Computed values

r²SCAN-D4//ωB97X-D3(BJ) predicts that the gas-phase ion-pair formation e⁻ + GaH(NMe2) → GaH⁻ + NMe2⁺ (rearranged) + e⁻ (remark: not checked against measurements) has a thermochemical threshold at 0 K of 7.38 eV.
CCSD(T)//ωB97X-D3(BJ) predicts that the gas-phase electron-impact process BF$_3$·THF + e⁻ → BF$_2$·THF + F⁺ + 2 e⁻ (thf: tetrahydrofuran) (remark: not checked against measurements) has a thermochemical threshold at 0 K of 24.81 eV.
ωB97M-V//ωB97X-D3(BJ) gives the gas-phase dissociative ionization e⁻ + Co(CO)(NO)(py) → Co(CO)(py) + NO⁺ + 2 e⁻ (py: pyridine) (remark: not checked against measurements; spin-contaminated) a thermochemical threshold at 0 K of 10.94 eV.
B2GP-PLYP-D3(BJ)//ωB97X-D3(BJ) predicts that the gas-phase dissociative ionization e⁻ + SiF2(SMe) → SiF2 + SMe⁺ (rearranged) + 2 e⁻ (remark: not checked against measurements) has a thermochemical threshold at 0 K of 9.56 eV.
CCSD(T)//ωB97X-D3(BJ) predicts that the gas-phase dissociative electron attachment e⁻ + Si(nBu)Cl3 → SiCl3 + nBu⁻ (remark: not checked against measurements) has a thermochemical threshold at 0 K of 3.95 eV.
CCSD(T)//ωB97X-D3(BJ) gives the gas-phase dissociative ionization e⁻ + SnCl4(OH2) → SnCl3(OH2)⁺ + Cl + 2 e⁻ (remark: not checked against measurements) a thermochemical threshold at 0 K of 10.80 eV.
CCSD(T)//ωB97X-D3(BJ) gives the gas-phase dissociative ionization e⁻ + AlMe2(OPh) → AlMe(OPh)⁺ (rearranged) + CH3 + 2 e⁻ (remark: not checked against measurements) a thermochemical threshold at 0 K of 9.94 eV.
ωB97M-V//ωB97X-D3(BJ) gives the gas-phase dissociative ionization e⁻ + RhCp(CO)(thf) → Rh(CO)(thf)⁺ + Cp + 2 e⁻ (thf: tetrahydrofuran) (remark: not checked against measurements; a ground state's spin is unsure) a thermochemical threshold at 0 K of 9.40 eV.
PBE0-D3(BJ)//ωB97X-D3(BJ) gives the electron-attachment-induced fragmentation of vapor-phase TeCl(NiPr$_2$) into Te(NiPr$_2$)⁻ and neutral Cl (remark: not checked against measurements) a thermochemical threshold at 0 K of 1.31 eV.
r²SCAN-D4//ωB97X-D3(BJ) predicts that the gas-phase dissociative ionization e⁻ + Cu(nacnac)(CNMe) → Cu(nacnac) + CNMe⁺ + 2 e⁻ (CNMe: methyl isocyanide, nacnac: N,N'-dimethyl-2,4-pentanediiminato) (remark: not checked against measurements) has a thermochemical threshold at 0 K of 12.91 eV.
B2GP-PLYP-D3(BJ)//ωB97X-D3(BJ) predicts that the gas-phase dissociative ionization e⁻ + Zr(NHtBu)(OMe)3 → Zr(OMe)3 + NHtBu⁺ (rearranged) + 2 e⁻ (remark: not checked against measurements) has a thermochemical threshold at 0 K of 9.00 eV.
CCSD(T)//ωB97X-D3(BJ) predicts that the gas-phase dissociative ionization e⁻ + Rh(acac) → Rh + acac⁺ (rearranged) + 2 e⁻ (acac: acetylacetonato) (remark: not checked against measurements; a ground state's spin is unsure; an atom's spin-orbit lowering may be too small) has a thermochemical threshold at 0 K of 11.72 eV.
PBE0-D3(BJ)//ωB97X-D3(BJ) predicts that the gas-phase ion-pair formation e⁻ + Sc(NHMe)3 → Sc(NHMe)2⁺ + NHMe⁻ + e⁻ (remark: not checked against measurements) has a thermochemical threshold at 0 K of 9.05 eV.
PBE0-D3(BJ)//ωB97X-D3(BJ) gives the gas-phase ion-pair formation e⁻ + Ru(vtms)(CO)4 → Ru(CO)4⁻ + SiMe3(vinyl)⁺ + e⁻ (vtms: vinyltrimethylsilane) (remark: not checked against measurements) a thermochemical threshold at 0 K of 8.26 eV.
B2GP-PLYP-D3(BJ)//ωB97X-D3(BJ) predicts that the gas-phase dissociative electron attachment e⁻ + BMe2(hfac) → BMe2 + hfac⁻ (hfac: hexafluoroacetylacetonato) (remark: not checked against measurements) has a thermochemical threshold at 0 K of 1.55 eV.
CCSD(T)//ωB97X-D3(BJ) gives the EI fragmentation Co(CO)$_2$(NO)(NH$_3$) + e⁻ → [CO]⁺ + Co(CO)(NO)(NH$_3$) + 2e⁻ (gas phase) (remark: not checked against measurements; some of this molecule's thresholds have a large triples correction) a thermochemical threshold at 0 K of 15.34 eV.
B2GP-PLYP-D3(BJ)//ωB97X-D3(BJ) gives the gas-phase dissociative ionization e⁻ + NbCl5(OMe2) → NbCl4(OMe2)⁺ + Cl + 2 e⁻ (remark: not checked against measurements) a thermochemical threshold at 0 K of 10.13 eV.
PBE0-D3(BJ)//ωB97X-D3(BJ) predicts that the EI channel yielding rearranged C5HF6O2⁺ and neutral Pd(OH) from gas-phase Pd(OH)(C5HF6O2), with 2 electrons outgoing (hfac: hexafluoroacetylacetonato) (remark: not checked against measurements) has a thermochemical threshold at 0 K of 13.06 eV.
ωB97M-V//ωB97X-D3(BJ) gives the gas-phase dissociative electron attachment e⁻ + SnH3(hmds) → SnH2(hmds)⁻ + H (hmds: bis(trimethylsilyl)amido) (remark: not checked against measurements) a thermochemical threshold at 0 K of 0.81 eV.
B2GP-PLYP-D3(BJ)//ωB97X-D3(BJ) gives the gas-phase dissociative electron attachment e⁻ + Pd(OH)(dmap) → Pd(OH) + dmap⁻ (dmap: 1-dimethylamino-2-propoxo) (remark: not checked against measurements) a thermochemical threshold at 0 K of 1.47 eV.
B2GP-PLYP-D3(BJ)//ωB97X-D3(BJ) predicts that the gas-phase dissociative electron attachment e⁻ + Zr(NHMe)(NMe2)3 → Zr(NMe2)3 + NHMe⁻ (remark: not checked against measurements) has a thermochemical threshold at 0 K of 3.68 eV.
PBE0-D3(BJ)//ωB97X-D3(BJ) gives the gas-phase ion-pair formation e⁻ + Hf(GeH3)(NMe2)3 → Hf(NMe2)3⁺ + GeH3⁻ + e⁻ (remark: not checked against measurements) a thermochemical threshold at 0 K of 6.78 eV.
ωB97M-V//ωB97X-D3(BJ) predicts that the gas-phase dissociative ionization e⁻ + IrCp(vtms)(CO) → Ir(vtms)(CO)⁺ (rearranged) + Cp + 2 e⁻ (vtms: vinyltrimethylsilane) (remark: not checked against measurements) has a thermochemical threshold at 0 K of 10.76 eV.
CCSD(T)//ωB97X-D3(BJ) gives the gas-phase ion-pair formation e⁻ + Me2S → SMe⁺ (rearranged) + CH3⁻ + e⁻ (parent molecule: dimethyl sulfide) (remark: not checked against measurements) a thermochemical threshold at 0 K of 10.89 eV.
CCSD(T)//ωB97X-D3(BJ) gives the gas-phase ion-pair formation e⁻ + RhCp(N2) → Rh(N2)⁺ + Cp⁻ + e⁻ (remark: not checked against measurements; some of this molecule's thresholds have a large triples correction; a ground state's spin is unsure) a thermochemical threshold at 0 K of 8.84 eV.
B2GP-PLYP-D3(BJ)//ωB97X-D3(BJ) gives the gas-phase dissociative ionization e⁻ + Hf(NH2)2(NMe2) → Hf(NH2)2 + NMe2⁺ (rearranged) + 2 e⁻ (remark: not checked against measurements; the spin-orbit correction may lower a closed shell slightly too much) a thermochemical threshold at 0 K of 9.60 eV.
CCSD(T)//ωB97X-D3(BJ) predicts that the gas-phase dissociative ionization e⁻ + TeH(NHtBu) → TeH⁺ + NHtBu + 2 e⁻ (remark: not checked against measurements) has a thermochemical threshold at 0 K of 10.97 eV.
PBE0-D3(BJ)//ωB97X-D3(BJ) gives the gas-phase ion-pair formation e⁻ + Ti(NHMe)(NMe2)3 → Ti(NHMe)(NMe2)2⁺ + NMe2⁻ + e⁻ (remark: not checked against measurements) a thermochemical threshold at 0 K of 8.51 eV.
PBE0-D3(BJ)//ωB97X-D3(BJ) gives the gas-phase dissociative ionization e⁻ + Sc(NH2)(NEtMe)2 → Sc(NH2)(NEtMe)⁺ (rearranged) + NEtMe + 2 e⁻ (remark: not checked against measurements) a thermochemical threshold at 0 K of 8.81 eV.
B2GP-PLYP-D3(BJ)//ωB97X-D3(BJ) gives the gas-phase dissociative electron attachment e⁻ + Zr(NMe2)3(SMe) → Zr(NMe2)3 + SMe⁻ (remark: not checked against measurements) a thermochemical threshold at 0 K of 2.22 eV.
B2GP-PLYP-D3(BJ)//ωB97X-D3(BJ) gives ion-pair production in the gas phase (e + Mn(CF$_3$)(CO)$_4$ → CO⁺ + Mn(CF$_3$)(CO)$_3$⁻ + e) (remark: not checked against measurements; the double hybrid and the other functionals disagree; spin-contaminated) a thermochemical threshold at 0 K of 14.25 eV.
PBE0-D3(BJ)//ωB97X-D3(BJ) predicts that the gas-phase ion-pair formation e⁻ + CoCp(CO)(SMe2) → CoCp(CO)⁻ + Me2S⁺ + e⁻ (remark: not checked against measurements; the double hybrid and the other functionals disagree; a ground state's spin is unsure) has a thermochemical threshold at 0 K of 8.28 eV.